Task: estimate the DFT (r2SCAN) result for a (110)-oriented Hf3Zr6N surface in No. 36 (8.3 Å film).
Answer: DOS within ~0.2 eV of EF 0.971 states/eV per atom

Q: What does r²SCAN+SOC give for the (010) surface of ZrTi3N2 in Amm2 (13.9 Å film)?
A: The DOS within ~0.2 eV of EF is 0.632 states/eV per atom.